formula, symmetry, functional, static dielectric constant
Tl2InTaTe4 (thallium indium tantalum telluride), #121, r²SCAN+rVV10, 23.9